Relaxed structures from a DFT study of these cases:
- an O vacancy with added 2 H near the interface of amorphous Al2O3 on β-Ga2O3(-201)
- an O vacancy near the interface of amorphous Al2O3 on β-Ga2O3(-201)

They can include metastable forms and reference structures, such as a clean host or a free molecule. Learned potentials proposed many of the starting structures, and made any amorphous part.

A periodic cell (Al48Ga60H2O161, charge +4), relaxed in r2SCAN:
271
Lattice="10.5862 0 0 0.3246 10.5813 0 0 0 25.3893" pbc="T T T"
Al 0.47 9.929 0.018
Ga 5.986 8.672 0.122
Ga 3.696 6.647 0.187
Ga 9.896 2.253 0.336
Ga 7.839 0.133 0.413
Ga 1.704 4.229 0.419
O 3.384 4.853 0.837
O 5.456 6.94 0.804
O 0.995 2.679 1.107
O 6.228 4.007 1.146
O 0.408 5.51 1.08
O 7.604 9.078 1.067
O 4.775 9.934 1.11
O 9.601 0.463 1.192
O 3.891 1.9 1.234
O 8.405 6.129 1.162
O 6.661 1.415 1.273
O 2.638 7.664 1.289
O 10.497 8.481 1.318
O 1.86 10.42 1.319
O 8.852 3.368 1.438
Ga 6.481 5.87 1.993
Ga 4.356 3.744 2.061
Ga 3.231 9.26 2.13
Ga 2.093 1.588 2.212
Ga 1.054 7.158 2.2
Ga 8.709 8.013 2.17
Ga 5.088 0.777 2.384
Ga 7.28 2.892 2.446
Ga 9.405 4.936 2.453
Ga 10.857 10.099 2.62
O 4.973 5.28 3.132
O 2.797 3.179 3.19
O 7.152 7.335 3.175
O 3.333 0.367 3.295
O 5.522 2.512 3.327
O 9.918 6.702 3.262
O 7.689 4.625 3.354
O 1.516 8.808 3.386
O 0.648 1.063 3.511
O 2.069 6.037 3.466
O 4.282 8.195 3.458
O 9.28 9.428 3.485
O 6.439 10.261 3.54
O 8.308 1.783 3.617
O 10.523 3.951 3.608
Ga 3.808 6.474 3.895
Ga 1.681 4.339 4.031
Ga 6.007 8.521 3.966
Ga 7.798 0.105 4.096
Ga 10.006 2.267 4.08
Ga 3.231 0.491 5.121
Ga 9.795 6.855 5.101
Ga 5.405 2.639 5.158
Ga 7.58 4.752 5.175
Ga 1.445 8.902 5.191
O 4.896 0.973 5.765
O 7.073 3.093 5.809
O 9.262 5.219 5.779
O 3.702 6.578 5.849
O 0.851 7.29 5.829
O 3.067 9.444 5.841
O 1.506 4.458 5.934
O 5.9 8.706 5.895
O 10.855 10.114 5.933
O 7.701 0.269 5.971
O 2.117 1.661 6.017
O 9.869 2.385 5.97
O 4.257 3.804 5.975
O 6.456 5.939 5.98
O 8.671 8.012 5.999
Ga 0.505 1.121 6.83
Ga 9.258 9.598 6.835
Ga 10.305 4.135 6.94
Ga 4.891 5.353 6.919
Ga 1.954 6.161 6.88
Ga 7.089 7.469 6.95
Ga 4.185 8.309 6.86
Ga 6.272 10.479 6.927
Ga 8.124 2.021 7.015
Ga 2.713 3.227 6.968
O 9.404 0.699 7.922
O 0.915 2.88 7.967
O 3.122 4.989 7.976
O 5.323 7.121 7.964
O 2.669 7.647 7.981
O 7.492 9.246 7.961
O 4.73 9.87 8.034
O 6.6 1.407 8.069
O 8.778 3.531 8.077
O 0.385 5.66 8.06
O 3.708 2.184 8.283
O 5.9 4.324 8.259
O 8.108 6.456 8.284
O 1.419 0.046 8.377
O 10.309 8.666 8.382
Ga 3.221 0.489 8.763
Ga 5.421 2.626 8.758
Ga 7.607 4.763 8.766
Ga 9.81 6.884 8.792
Ga 1.58 8.78 8.759
Ga 10.409 10.573 9.445
Ga 0.687 3.215 9.737
Ga 7.185 9.494 9.736
Ga 2.939 5.218 9.807
Ga 5.116 7.31 9.794
O 2.387 3.554 10.394
O 4.614 5.658 10.43
O 6.793 7.81 10.402
O 0.133 1.497 10.468
O 1.039 9.333 10.543
O 8.9 9.999 10.479
O 1.801 6.462 10.645
O 3.904 8.478 10.607
O 5.796 0.084 10.66
O 3.055 0.659 10.657
O 5.342 2.792 10.661
O 10.146 4.318 10.671
O 7.458 4.876 10.672
O 9.656 7.077 10.694
H 10.185 1.824 11.257
H 8.59 10.533 11.274
Ga 3.424 2.476 11.616
Ga 5.655 4.591 11.64
Ga 4.594 9.98 11.641
Ga 0.277 5.829 11.69
Ga 7.828 6.77 11.653
Ga 1.414 0.26 11.766
Ga 2.522 7.812 11.799
Ga 10.123 8.68 11.825
Ga 6.208 1.581 11.886
Ga 8.644 3.963 11.889
O 7.581 0.466 12.617
O 1.911 1.864 12.618
O 9.7 2.527 12.595
O 4.117 3.961 12.617
O 10.654 10.348 12.603
O 6.973 3.257 12.712
O 6.332 6.095 12.655
O 8.491 8.26 12.666
O 2.827 9.563 12.715
O 4.598 1.179 12.772
O 1.296 4.718 12.832
O 9.12 5.546 12.807
O 0.739 7.579 12.844
O 5.667 8.921 12.813
O 3.511 6.805 13
Ga 9.203 0.935 13.429
Ga 0.773 3.066 13.395
Ga 2.978 5.118 13.506
Ga 5.199 7.275 13.521
Ga 7.318 9.411 13.452
Al 2.761 9.71 14.538
Al 4.598 1.204 14.613
Al 6.883 3.382 14.608
Al 9.119 5.571 14.658
Al 0.58 7.66 14.745
O 6.274 1.73 14.881
O 8.578 3.902 14.948
O 4.425 10.125 14.927
O 1.253 0.277 15.106
O 10.766 5.983 15.122
O 9.031 1.005 15.194
O 0.653 2.915 15.179
O 5.656 4.546 15.203
O 2.85 5.039 15.289
O 7.966 6.723 15.324
O 5.316 7.394 15.342
O 2.168 8.236 15.272
O 7.234 9.553 15.255
O 3.465 2.332 15.371
O 9.945 8.782 15.421
Al 1.782 1.729 16.027
Al 6.403 6.092 15.969
Al 7.22 0.731 16.166
Al 9.6 2.792 16.224
Al 4.023 3.901 16.153
Al 5.51 9.083 16.216
Al 10.442 10.378 16.233
Al 1.341 5.18 16.505
Al 8.418 8.312 16.473
O 7.864 2.397 16.902
O 5.557 0.219 16.994
O 0.056 1.426 17.109
O 10.452 4.193 17.18
Al 2.312 8.341 17.155
O 1.42 6.803 17.346
O 3.931 9.101 17.291
O 8.667 10.277 17.256
O 6.916 5.265 17.413
O 6.72 8.142 17.355
O 2.625 4.197 17.46
O 0.994 9.535 17.462
O 2.546 1.075 17.553
O 5.069 3.521 17.665
O 9.265 7.193 17.71
Al 4.043 0.197 17.945
Al 6.945 3.416 18.104
Al 1.014 0.5 18.333
Al 8.206 5.918 18.403
Al 0.268 7.385 18.72
Al 3.798 4.12 18.758
Al 7.787 0.487 18.912
Al 10.21 4.074 18.935
O 8.454 4.215 18.972
O 6.641 1.885 19.127
Al 6.614 8.247 19.156
O 2.132 7.936 19.513
O 10.671 5.724 19.561
O 4.379 0.446 19.671
O 4.171 5.572 19.657
O 7.474 6.782 19.744
O 4.918 8.338 19.722
O 0.484 2.832 19.828
O 7.549 9.595 19.75
O 9.18 0.666 19.891
O 10.305 8.567 19.932
O 1.186 0.161 19.976
O 3.49 2.918 20.001
Al 3.601 7.181 20.129
Al 5.228 2.057 20.278
Al 1.945 3.041 20.823
Al 1.243 9.097 20.847
Al 4.419 9.713 20.808
Al 10.544 1.25 20.942
O 5.824 3.713 20.93
Al 9.074 9.562 20.916
Al 5.032 5.291 21.334
Al 0.324 5.794 21.317
Al 7.985 6.469 21.425
O 1.661 4.632 21.66
O 9.245 5.213 21.844
O 4.082 6.847 21.806
O 2.917 9.393 21.759
O 8.661 8.002 21.941
O 10.61 10.21 21.937
O 5.426 1.462 21.965
O 1.569 1.802 21.959
O 0.941 7.305 21.969
O 6.403 6.221 22.091
O 5.541 9.306 22.1
O 9.505 2.187 22.241
O 8.156 10.526 22.326
Al 5.617 3.123 22.747
O 4.293 4.38 22.741
Al 6.171 0.053 22.754
Al 5.486 7.625 22.835
Al 8.902 3.712 22.902
Al 9.263 0.632 23.229
Al 2.657 4.737 23.157
O 7.2 3.689 23.475
Al 3.111 9.387 23.554
Al 1.747 1.699 23.681
Al 0.998 7.355 23.712
Al 8.635 8.272 23.689
O 6.927 7.947 24.003
O 3.063 0.509 24.096
O 2.075 3.386 24.149
O 2.197 6.104 24.213
O 9.888 7.025 24.231
O 4.272 8.132 24.199
O 1.534 8.933 24.263
O 0.245 1.014 24.37
O 5.274 2.409 24.397
O 9.763 4.119 24.423
O 9.412 9.715 24.421
O 6.213 10.487 24.513
O 8.267 1.666 24.686
Al 4.495 0.966 25.124
Al 6.826 2.871 25.116
Al 9.597 5.647 25.285

A periodic cell (Al48Ga60H2O161, charge +4), relaxed in r2SCAN:
271
Lattice="10.5862 0 0 0.3246 10.5813 0 0 0 25.3893" pbc="T T T"
Al 0.472 9.928 0.016
Ga 5.988 8.671 0.119
Ga 3.699 6.647 0.185
Ga 9.898 2.253 0.334
Ga 7.841 0.132 0.41
Ga 1.706 4.228 0.416
O 3.386 4.853 0.834
O 5.458 6.94 0.801
O 0.997 2.679 1.104
O 6.23 4.007 1.143
O 0.411 5.51 1.077
O 7.606 9.077 1.065
O 4.777 9.933 1.107
O 9.603 0.462 1.189
O 3.893 1.899 1.231
O 8.407 6.129 1.159
O 6.663 1.414 1.27
O 2.64 7.663 1.286
O 10.499 8.481 1.315
O 1.862 10.42 1.316
O 8.854 3.368 1.435
Ga 6.483 5.869 1.99
Ga 4.358 3.744 2.058
Ga 3.233 9.259 2.127
Ga 2.095 1.588 2.21
Ga 1.056 7.157 2.197
Ga 8.711 8.012 2.168
Ga 5.09 0.777 2.381
Ga 7.282 2.891 2.444
Ga 9.407 4.935 2.45
Ga 10.859 10.099 2.617
O 4.975 5.279 3.13
O 2.799 3.178 3.187
O 7.154 7.334 3.172
O 3.335 0.367 3.292
O 5.524 2.511 3.325
O 9.92 6.702 3.259
O 7.691 4.624 3.351
O 1.518 8.807 3.384
O 0.65 1.062 3.508
O 2.071 6.037 3.463
O 4.284 8.195 3.455
O 9.282 9.428 3.482
O 6.441 10.261 3.538
O 8.31 1.783 3.614
O 10.525 3.951 3.605
Ga 3.81 6.473 3.892
Ga 1.683 4.338 4.028
Ga 6.008 8.52 3.963
Ga 7.8 0.104 4.093
Ga 10.008 2.267 4.078
Ga 3.233 0.491 5.118
Ga 9.798 6.854 5.098
Ga 5.407 2.638 5.155
Ga 7.582 4.75 5.173
Ga 1.447 8.901 5.189
O 4.898 0.972 5.763
O 7.076 3.092 5.807
O 9.264 5.218 5.776
O 3.704 6.577 5.846
O 0.854 7.289 5.827
O 3.069 9.443 5.838
O 1.509 4.457 5.931
O 5.902 8.705 5.893
O 10.857 10.113 5.93
O 7.704 0.268 5.968
O 2.12 1.66 6.015
O 9.872 2.384 5.968
O 4.259 3.803 5.973
O 6.459 5.938 5.978
O 8.673 8.011 5.997
Ga 0.508 1.12 6.829
Ga 9.26 9.597 6.833
Ga 10.307 4.134 6.937
Ga 4.893 5.352 6.917
Ga 1.956 6.16 6.877
Ga 7.091 7.468 6.947
Ga 4.187 8.308 6.857
Ga 6.274 10.478 6.924
Ga 8.126 2.02 7.013
Ga 2.715 3.226 6.965
O 9.406 0.697 7.92
O 0.917 2.88 7.964
O 3.124 4.988 7.973
O 5.325 7.12 7.962
O 2.671 7.647 7.978
O 7.493 9.245 7.958
O 4.732 9.869 8.031
O 6.603 1.406 8.066
O 8.78 3.53 8.075
O 0.387 5.659 8.057
O 3.71 2.183 8.281
O 5.902 4.323 8.256
O 8.11 6.455 8.282
O 1.421 0.045 8.374
O 10.31 8.665 8.38
Ga 3.223 0.488 8.761
Ga 5.423 2.625 8.755
Ga 7.61 4.762 8.764
Ga 9.812 6.883 8.79
Ga 1.582 8.779 8.756
Ga 10.411 10.573 9.444
Ga 0.69 3.215 9.735
Ga 7.187 9.492 9.733
Ga 2.942 5.217 9.805
Ga 5.119 7.309 9.792
O 2.39 3.553 10.392
O 4.617 5.657 10.427
O 6.795 7.808 10.4
O 0.137 1.496 10.466
O 1.042 9.332 10.54
O 8.902 9.997 10.476
O 1.803 6.46 10.642
O 3.906 8.476 10.605
O 5.799 0.083 10.657
O 3.058 0.658 10.655
O 5.345 2.791 10.659
O 10.149 4.317 10.668
O 7.461 4.875 10.669
O 9.659 7.075 10.692
H 10.187 1.822 11.254
H 8.591 10.531 11.272
Ga 3.427 2.475 11.614
Ga 5.658 4.589 11.638
Ga 4.597 9.978 11.639
Ga 0.28 5.828 11.688
Ga 7.831 6.769 11.65
Ga 1.417 0.259 11.764
Ga 2.524 7.811 11.797
Ga 10.127 8.679 11.823
Ga 6.211 1.58 11.884
Ga 8.647 3.962 11.887
O 7.584 0.463 12.615
O 1.913 1.863 12.615
O 9.703 2.526 12.593
O 4.12 3.96 12.615
O 10.657 10.346 12.6
O 6.976 3.256 12.71
O 6.335 6.093 12.652
O 8.494 8.258 12.663
O 2.829 9.562 12.713
O 4.602 1.178 12.769
O 1.299 4.717 12.829
O 9.123 5.544 12.805
O 0.742 7.578 12.842
O 5.67 8.92 12.811
O 3.513 6.804 12.998
Ga 9.206 0.934 13.426
Ga 0.776 3.065 13.392
Ga 7.321 9.409 13.45
Ga 2.981 5.117 13.504
Ga 5.202 7.273 13.518
Al 2.764 9.708 14.537
Al 4.6 1.204 14.611
Al 6.884 3.383 14.605
Al 9.121 5.569 14.656
Al 0.584 7.658 14.743
O 6.276 1.731 14.881
O 8.579 3.901 14.947
O 4.427 10.124 14.925
O 1.255 0.276 15.103
O 10.769 5.981 15.12
O 9.033 1.004 15.191
O 0.655 2.913 15.177
O 5.658 4.546 15.2
O 2.852 5.038 15.287
O 7.968 6.722 15.322
O 5.318 7.393 15.34
O 2.172 8.234 15.27
O 7.236 9.552 15.252
O 3.467 2.331 15.368
O 9.948 8.78 15.419
Al 1.785 1.727 16.024
Al 6.406 6.092 15.967
Al 7.223 0.73 16.164
Al 9.603 2.791 16.222
Al 4.025 3.9 16.151
Al 5.512 9.082 16.213
Al 10.445 10.376 16.23
Al 1.343 5.179 16.502
Al 8.421 8.312 16.47
O 7.868 2.393 16.902
O 5.56 0.217 16.992
O 0.059 1.425 17.106
O 10.454 4.192 17.178
Al 2.315 8.34 17.154
O 1.422 6.802 17.343
O 3.934 9.1 17.289
O 8.67 10.274 17.254
O 6.919 5.263 17.41
O 6.723 8.14 17.352
O 2.549 1.074 17.55
O 2.628 4.197 17.457
O 0.997 9.534 17.459
O 5.071 3.519 17.662
O 9.267 7.192 17.708
Al 4.046 0.196 17.942
Al 6.948 3.415 18.102
Al 1.017 0.498 18.33
Al 8.208 5.917 18.401
Al 0.27 7.384 18.716
Al 3.8 4.119 18.755
Al 7.789 0.487 18.909
Al 10.212 4.073 18.932
O 8.457 4.215 18.97
O 6.643 1.884 19.126
Al 6.616 8.246 19.153
O 2.136 7.936 19.509
O 10.674 5.724 19.558
O 4.381 0.445 19.668
O 4.174 5.572 19.654
O 7.476 6.782 19.741
O 4.921 8.338 19.72
O 7.552 9.594 19.747
O 0.486 2.832 19.825
O 9.183 0.665 19.888
O 10.308 8.566 19.929
O 1.189 0.16 19.973
O 3.493 2.918 19.998
Al 3.604 7.18 20.126
Al 5.23 2.057 20.276
Al 1.947 3.041 20.82
Al 1.246 9.097 20.844
Al 4.421 9.713 20.805
Al 10.547 1.25 20.939
O 5.826 3.712 20.927
Al 9.076 9.562 20.913
Al 5.035 5.29 21.332
Al 0.326 5.793 21.315
Al 7.988 6.468 21.422
O 1.664 4.632 21.658
O 9.248 5.212 21.842
O 4.084 6.847 21.803
O 2.919 9.392 21.756
O 8.663 8.002 21.938
O 10.612 10.209 21.934
O 5.428 1.461 21.963
O 1.571 1.801 21.956
O 0.943 7.305 21.966
O 6.405 6.221 22.088
O 5.544 9.305 22.097
O 9.507 2.186 22.239
O 8.159 10.525 22.323
Al 5.62 3.122 22.744
O 4.296 4.38 22.738
Al 6.173 0.052 22.751
Al 5.488 7.625 22.832
Al 8.905 3.712 22.9
Al 9.265 0.632 23.226
Al 2.659 4.736 23.155
O 7.203 3.688 23.473
Al 3.114 9.387 23.552
Al 1.749 1.698 23.678
Al 1 7.355 23.709
Al 8.638 8.272 23.686
O 6.929 7.946 24
O 3.066 0.508 24.093
O 2.077 3.385 24.146
O 2.2 6.104 24.21
O 9.89 7.025 24.228
O 4.274 8.131 24.196
O 1.536 8.932 24.261
O 0.247 1.014 24.368
O 5.276 2.409 24.395
O 9.765 4.119 24.421
O 9.415 9.714 24.418
O 6.216 10.487 24.511
O 8.269 1.665 24.683
Al 4.497 0.965 25.121
Al 6.828 2.87 25.114
Al 9.6 5.646 25.282

A periodic cell (Al48Ga60H2O161, charge +4), relaxed in r2SCAN:
271
Lattice="10.5862 0 0 0.3246 10.5813 0 0 0 25.3893" pbc="T T T"
Al 0.467 9.932 0.011
Ga 5.983 8.671 0.114
Ga 3.695 6.649 0.18
Ga 9.897 2.255 0.33
Ga 7.837 0.129 0.405
Ga 1.704 4.231 0.411
O 3.384 4.853 0.838
O 5.454 6.939 0.802
O 0.996 2.684 1.111
O 6.236 4.003 1.143
O 0.403 5.507 1.083
O 7.6 9.076 1.068
O 4.772 9.933 1.109
O 9.6 0.461 1.192
O 3.896 1.9 1.231
O 8.402 6.124 1.165
O 6.665 1.407 1.283
O 2.636 7.662 1.289
O 10.494 8.475 1.315
O 1.857 10.422 1.319
O 8.867 3.356 1.459
Ga 6.481 5.869 1.985
Ga 4.362 3.742 2.051
Ga 3.229 9.259 2.126
Ga 2.095 1.586 2.206
Ga 1.052 7.158 2.198
Ga 8.707 8.005 2.161
Ga 5.087 0.775 2.38
Ga 7.285 2.884 2.445
Ga 9.412 4.93 2.453
Ga 10.858 10.098 2.613
O 4.976 5.277 3.128
O 2.807 3.17 3.188
O 7.15 7.33 3.174
O 3.329 0.372 3.295
O 5.529 2.512 3.329
O 9.914 6.69 3.267
O 7.694 4.617 3.357
O 4.278 8.194 3.45
O 1.512 8.809 3.384
O 0.645 1.062 3.518
O 2.068 6.033 3.459
O 9.284 9.416 3.477
O 6.435 10.258 3.539
O 8.303 1.782 3.646
O 10.523 3.952 3.635
Ga 3.806 6.473 3.88
Ga 1.692 4.332 4.014
Ga 6.001 8.517 3.955
Ga 7.8 0.087 4.074
Ga 10.006 2.264 4.089
Ga 3.215 0.505 5.121
Ga 9.791 6.845 5.104
Ga 5.399 2.639 5.155
Ga 7.576 4.755 5.17
Ga 1.428 8.918 5.189
O 4.889 0.974 5.76
O 7.07 3.102 5.829
O 9.253 5.205 5.811
O 3.695 6.581 5.837
O 0.85 7.293 5.811
O 3.06 9.449 5.824
O 1.526 4.455 5.925
O 5.887 8.706 5.886
O 10.836 10.131 5.935
O 7.697 0.239 5.955
O 2.097 1.679 6.024
O 9.844 2.414 6.003
O 4.247 3.805 5.961
O 6.448 5.936 5.973
O 8.661 8.007 5.985
Ga 0.506 1.12 6.867
Ga 8.092 1.926 6.917
Ga 10.408 4.158 6.885
Ga 4.867 5.362 6.898
Ga 1.959 6.182 6.879
Ga 7.07 7.483 6.929
Ga 4.169 8.318 6.86
Ga 9.261 9.571 6.856
Ga 6.246 10.464 6.932
Ga 2.726 3.223 6.986
O 9.391 0.725 7.933
O 6.598 1.404 8.04
O 0.863 2.894 8.02
O 3.109 4.981 7.972
O 0.37 5.68 8.01
O 5.317 7.115 7.96
O 2.662 7.65 7.965
O 7.486 9.245 7.957
O 4.722 9.864 8.022
O 8.663 3.549 8.164
O 5.86 4.309 8.229
O 8.103 6.466 8.249
O 1.439 0.006 8.336
O 3.711 2.165 8.271
O 10.294 8.662 8.365
Ga 3.217 0.473 8.784
Ga 5.419 2.603 8.77
Ga 7.454 4.893 8.836
Ga 9.807 6.88 8.786
Ga 1.564 8.759 8.772
H 9.12 3.207 8.944
Ga 10.113 0.041 9.47
Ga 7.205 9.47 9.749
Ga 2.957 5.197 9.816
Ga 5.11 7.314 9.802
Ga 0.78 3.031 9.885
O 2.465 3.522 10.412
O 4.646 5.639 10.412
O 6.809 7.776 10.387
O 0.258 1.368 10.485
O 8.927 9.975 10.468
O 5.811 0.074 10.645
O 10.147 4.236 10.622
O 1.805 6.435 10.618
O 3.904 8.486 10.582
O 1.072 9.23 10.554
O 3.088 0.673 10.659
O 5.392 2.792 10.657
O 7.47 4.878 10.697
O 9.655 7.037 10.676
H 8.627 10.526 11.257
Ga 4.581 9.988 11.636
Ga 1.352 0.341 11.739
Ga 3.463 2.463 11.672
Ga 5.67 4.589 11.676
Ga 0.281 5.798 11.655
Ga 7.838 6.754 11.681
Ga 2.478 7.857 11.758
Ga 10.135 8.67 11.814
Ga 6.24 1.571 11.879
Ga 8.692 3.919 11.916
O 7.61 0.468 12.598
O 4.138 3.976 12.635
O 8.496 8.256 12.649
O 10.671 10.299 12.641
O 1.954 1.876 12.668
O 9.71 2.598 12.75
O 6.984 3.267 12.713
O 6.329 6.105 12.667
O 2.818 9.604 12.678
O 4.633 1.192 12.776
O 1.31 4.715 12.804
O 9.129 5.538 12.797
O 0.736 7.553 12.825
O 5.678 8.933 12.792
O 3.502 6.834 12.95
Ga 9.243 0.952 13.397
Ga 0.796 3.073 13.425
Ga 7.334 9.419 13.437
Ga 2.978 5.152 13.488
Ga 5.182 7.298 13.505
Al 2.756 9.741 14.492
Al 4.622 1.207 14.625
Al 6.896 3.393 14.607
Al 9.128 5.574 14.658
Al 0.581 7.661 14.712
O 6.297 1.74 14.884
O 4.423 10.13 14.909
O 8.572 3.923 14.988
O 1.26 0.297 15.11
O 0.192 5.985 15.113
O 9.044 1 15.179
O 0.698 2.956 15.22
O 5.665 4.555 15.197
O 2.172 8.254 15.222
O 7.239 9.56 15.238
O 2.865 5.057 15.273
O 7.978 6.738 15.311
O 5.319 7.401 15.326
O 3.49 2.336 15.377
O 9.959 8.782 15.409
Al 1.807 1.744 16.035
Al 6.417 6.105 15.956
Al 7.253 0.73 16.147
Al 4.04 3.916 16.137
Al 9.615 2.798 16.232
Al 5.518 9.087 16.196
Al 10.463 10.386 16.205
Al 1.347 5.176 16.491
Al 8.437 8.323 16.47
O 7.889 2.379 16.924
O 5.563 0.22 16.977
O 0.065 1.423 17.112
Al 2.322 8.346 17.08
O 10.451 4.208 17.191
O 8.675 10.263 17.247
O 1.449 6.809 17.333
O 6.725 8.141 17.34
O 3.937 9.097 17.274
O 2.635 4.197 17.442
O 6.934 5.27 17.397
O 1.01 9.525 17.445
O 2.559 1.073 17.555
O 5.081 3.533 17.659
O 9.283 7.2 17.704
Al 4.054 0.191 17.935
Al 6.955 3.419 18.099
Al 1.026 0.485 18.32
Al 8.218 5.926 18.391
Al 3.802 4.12 18.746
Al 0.295 7.398 18.714
Al 7.785 0.493 18.895
Al 10.207 4.083 18.939
O 8.452 4.225 18.98
O 6.636 1.889 19.125
Al 6.611 8.249 19.141
O 10.676 5.733 19.558
O 2.113 7.918 19.552
O 4.381 0.441 19.665
O 4.169 5.568 19.657
O 7.476 6.787 19.731
O 4.914 8.334 19.717
O 7.542 9.6 19.738
O 0.477 2.839 19.834
O 9.167 0.667 19.896
O 10.301 8.573 19.927
O 1.178 0.161 19.968
O 3.49 2.919 19.992
Al 3.596 7.176 20.128
Al 5.226 2.056 20.271
Al 1.945 3.044 20.816
Al 1.239 9.095 20.846
Al 4.416 9.71 20.801
Al 10.541 1.254 20.929
O 5.821 3.71 20.934
Al 9.069 9.568 20.901
Al 5.032 5.29 21.33
Al 0.326 5.801 21.312
Al 7.986 6.471 21.41
O 1.663 4.636 21.658
O 9.247 5.216 21.844
O 4.081 6.846 21.808
O 2.914 9.399 21.759
O 8.657 8.005 21.932
O 10.608 10.215 21.936
O 5.42 1.46 21.964
O 1.571 1.804 21.953
O 0.931 7.308 21.981
O 6.405 6.222 22.081
O 5.536 9.305 22.098
O 9.504 2.189 22.242
O 8.153 10.523 22.328
Al 6.166 0.052 22.748
Al 5.615 3.123 22.74
O 4.295 4.384 22.745
Al 5.485 7.623 22.827
Al 8.902 3.716 22.896
Al 9.264 0.631 23.218
Al 2.656 4.739 23.152
O 7.199 3.689 23.471
Al 3.11 9.387 23.549
Al 1.746 1.699 23.672
Al 0.992 7.356 23.717
Al 8.632 8.276 23.677
O 6.925 7.947 24
O 3.06 0.509 24.096
O 2.072 3.386 24.146
O 2.192 6.101 24.22
O 9.882 7.028 24.236
O 4.271 8.131 24.199
O 1.535 8.933 24.267
O 0.245 1.017 24.37
O 5.273 2.41 24.396
O 9.754 4.115 24.43
O 9.41 9.717 24.42
O 6.213 10.488 24.512
O 8.264 1.67 24.691
Al 4.493 0.966 25.117
Al 6.826 2.872 25.105
Al 9.593 5.648 25.283
